Within r2SCAN meta-GGA, YRhTeO6 (P-31c) is found to have a vibrational free energy (50 K) of 72 meV/atom, a vibrational free energy (100 K) of 71 meV/atom, a vibrational free energy (200 K) of 64 meV/atom, a vibrational free energy (298 K) of 49 meV/atom, a vibrational free energy (600 K) of -29 meV/atom and a vibrational free energy (1000 K) of -189 meV/atom. rubidium peroxide (Immm) was studied in r2SCAN meta-GGA, where its vibrational free energy (50 K) equals 37 meV/atom, its vibrational free energy (100 K) equals 32 meV/atom, its vibrational free energy (200 K) equals 11 meV/atom, its vibrational free energy (298 K) equals -21 meV/atom, its vibrational free energy (600 K) equals -159 meV/atom and its vibrational free energy (1000 K) equals -400 meV/atom. ZrAl8C7 (R-3m) was studied in r2SCAN meta-GGA, where its vibrational free energy (50 K) equals 85 meV/atom, its vibrational free energy (100 K) equals 84 meV/atom, its vibrational free energy (200 K) equals 80 meV/atom, its vibrational free energy (298 K) equals 69 meV/atom, its vibrational free energy (600 K) equals 4 meV/atom and its vibrational free energy (1000 K) equals -135 meV/atom. Within r²SCAN+rVV10, C2H6N4O (P21/c) is found to have a vibrational free energy (50 K) of 217 meV/atom, a vibrational free energy (100 K) of 215 meV/atom, a vibrational free energy (200 K) of 209 meV/atom, a vibrational free energy (298 K) of 199 meV/atom, a vibrational free energy (600 K) of 147 meV/atom and a vibrational free energy (1000 K) of 42 meV/atom. Within r²SCAN+rVV10, AuSbSe (Cm) is found to have a vibrational free energy (50 K) of 19 meV/atom, a vibrational free energy (100 K) of 12 meV/atom, a vibrational free energy (200 K) of -16 meV/atom, a vibrational free energy (298 K) of -56 meV/atom, a vibrational free energy (600 K) of -224 meV/atom and a vibrational free energy (1000 K) of -506 meV/atom. Within r²SCAN+rVV10, potassium gadolinium telluride (KGdTe2) (R-3m) is found to have a vibrational free energy (50 K) of 17 meV/atom, a vibrational free energy (100 K) of 10 meV/atom, a vibrational free energy (200 K) of -20 meV/atom, a vibrational free energy (298 K) of -61 meV/atom, a vibrational free energy (600 K) of -232 meV/atom and a vibrational free energy (1000 K) of -520 meV/atom. SrMo3O6(PO4)2 (P21/m) was studied in r²SCAN+U, where its vibrational free energy (50 K) equals 83 meV/atom, its vibrational free energy (100 K) equals 82 meV/atom, its vibrational free energy (200 K) equals 72 meV/atom, its vibrational free energy (298 K) equals 57 meV/atom, its vibrational free energy (600 K) equals -25 meV/atom and its vibrational free energy (1000 K) equals -186 meV/atom. SrFeSbO5 (C2/c) was studied in r²SCAN+U, where its vibrational free energy (50 K) equals 66 meV/atom, its vibrational free energy (100 K) equals 64 meV/atom, its vibrational free energy (200 K) equals 55 meV/atom, its vibrational free energy (298 K) equals 37 meV/atom, its vibrational free energy (600 K) equals -51 meV/atom and its vibrational free energy (1000 K) equals -224 meV/atom. silver scandium tin selenide (AgScSnSe4) (Imma) was studied in r²SCAN+rVV10, where its vibrational free energy (50 K) equals 24 meV/atom, its vibrational free energy (100 K) equals 19 meV/atom, its vibrational free energy (200 K) equals -5 meV/atom, its vibrational free energy (298 K) equals -41 meV/atom, its vibrational free energy (600 K) equals -193 meV/atom and its vibrational free energy (1000 K) equals -455 meV/atom. BSF (P21/m) was studied in r²SCAN+rVV10, where its vibrational free energy (50 K) equals 82 meV/atom, its vibrational free energy (100 K) equals 81 meV/atom, its vibrational free energy (200 K) equals 71 meV/atom, its vibrational free energy (298 K) equals 55 meV/atom, its vibrational free energy (600 K) equals -27 meV/atom and its vibrational free energy (1000 K) equals -188 meV/atom. Within r2SCAN meta-GGA, magnesium manganese scandium sulfide (Mg2MnSc2S6) (C2/m) is found to have a vibrational free energy (50 K) of 40 meV/atom, a vibrational free energy (100 K) of 38 meV/atom, a vibrational free energy (200 K) of 24 meV/atom, a vibrational free energy (298 K) of 1 meV/atom, a vibrational free energy (600 K) of -112 meV/atom and a vibrational free energy (1000 K) of -321 meV/atom. gallium antimonide was studied in r²SCAN+rVV10, where its vibrational free energy (50 K) equals 26 meV/atom, its vibrational free energy (100 K) equals 21 meV/atom, its vibrational free energy (200 K) equals -2 meV/atom, its vibrational free energy (298 K) equals -36 meV/atom, its vibrational free energy (600 K) equals -183 meV/atom and its vibrational free energy (1000 K) equals -439 meV/atom. dicopper tin trisulfide (Cmc21) was studied in r2SCAN meta-GGA, where its vibrational free energy (50 K) equals 34 meV/atom, its vibrational free energy (100 K) equals 30 meV/atom, its vibrational free energy (200 K) equals 11 meV/atom, its vibrational free energy (298 K) equals -18 meV/atom, its vibrational free energy (600 K) equals -151 meV/atom and its vibrational free energy (1000 K) equals -385 meV/atom. Mg5In2 (Ibam) was studied in r2SCAN meta-GGA, where its vibrational free energy (50 K) equals 28 meV/atom, its vibrational free energy (100 K) equals 23 meV/atom, its vibrational free energy (200 K) equals 2 meV/atom, its vibrational free energy (298 K) equals -31 meV/atom, its vibrational free energy (600 K) equals -173 meV/atom and its vibrational free energy (1000 K) equals -421 meV/atom. Ba3(AsO4)2 (R-3m) was studied in r2SCAN meta-GGA, where its vibrational free energy (50 K) equals 61 meV/atom, its vibrational free energy (100 K) equals 57 meV/atom, its vibrational free energy (200 K) equals 43 meV/atom, its vibrational free energy (298 K) equals 20 meV/atom, its vibrational free energy (600 K) equals -86 meV/atom and its vibrational free energy (1000 K) equals -282 meV/atom. Within r2SCAN meta-GGA, the Ca-Zn-Sn compound CaZnSn (P63mc) is found to have a vibrational free energy (50 K) of 25 meV/atom, a vibrational free energy (100 K) of 20 meV/atom, a vibrational free energy (200 K) of -3 meV/atom, a vibrational free energy (298 K) of -37 meV/atom, a vibrational free energy (600 K) of -185 meV/atom and a vibrational free energy (1000 K) of -442 meV/atom. Within r2SCAN meta-GGA, skutterudite IrP3 (Im-3) is found to have a vibrational free energy (50 K) of 59 meV/atom, a vibrational free energy (100 K) of 58 meV/atom, a vibrational free energy (200 K) of 50 meV/atom, a vibrational free energy (298 K) of 34 meV/atom, a vibrational free energy (600 K) of -53 meV/atom and a vibrational free energy (1000 K) of -225 meV/atom. Within r²SCAN+rVV10, AgAlTeSe (I212121) is found to have a vibrational free energy (50 K) of 28 meV/atom, a vibrational free energy (100 K) of 21 meV/atom, a vibrational free energy (200 K) of -5 meV/atom, a vibrational free energy (298 K) of -41 meV/atom, a vibrational free energy (600 K) of -196 meV/atom and a vibrational free energy (1000 K) of -460 meV/atom. Within r2SCAN meta-GGA, NdP5 (P21/m) is found to have a vibrational free energy (50 K) of 49 meV/atom, a vibrational free energy (100 K) of 47 meV/atom, a vibrational free energy (200 K) of 34 meV/atom, a vibrational free energy (298 K) of 12 meV/atom, a vibrational free energy (600 K) of -95 meV/atom and a vibrational free energy (1000 K) of -294 meV/atom. yttrium silver selenide (YAgSe2) (P212121) was studied in r2SCAN meta-GGA, where its vibrational free energy (50 K) equals 21 meV/atom, its vibrational free energy (100 K) equals 14 meV/atom, its vibrational free energy (200 K) equals -13 meV/atom, its vibrational free energy (298 K) equals -52 meV/atom, its vibrational free energy (600 K) equals -216 meV/atom and its vibrational free energy (1000 K) equals -492 meV/atom. Within r2SCAN meta-GGA, Ba2RuOF6 (Cc) is found to have a vibrational free energy (50 K) of 46 meV/atom, a vibrational free energy (100 K) of 43 meV/atom, a vibrational free energy (200 K) of 28 meV/atom, a vibrational free energy (298 K) of 4 meV/atom, a vibrational free energy (600 K) of -111 meV/atom and a vibrational free energy (1000 K) of -321 meV/atom. Within r²SCAN+rVV10, BaCaMgBi2 (Cmc21) is found to have a vibrational free energy (50 K) of 20 meV/atom, a vibrational free energy (100 K) of 12 meV/atom, a vibrational free energy (200 K) of -16 meV/atom, a vibrational free energy (298 K) of -57 meV/atom, a vibrational free energy (600 K) of -225 meV/atom and a vibrational free energy (1000 K) of -508 meV/atom. Within r2SCAN meta-GGA, RuB (Immm) is found to have a vibrational free energy (50 K) of 72 meV/atom, a vibrational free energy (100 K) of 71 meV/atom, a vibrational free energy (200 K) of 64 meV/atom, a vibrational free energy (298 K) of 51 meV/atom, a vibrational free energy (600 K) of -27 meV/atom and a vibrational free energy (1000 K) of -184 meV/atom. Zn2InSbO6 (R3) was studied in r2SCAN meta-GGA, where its vibrational free energy (50 K) equals 64 meV/atom, its vibrational free energy (100 K) equals 62 meV/atom, its vibrational free energy (200 K) equals 53 meV/atom, its vibrational free energy (298 K) equals 35 meV/atom, its vibrational free energy (600 K) equals -54 meV/atom and its vibrational free energy (1000 K) equals -228 meV/atom.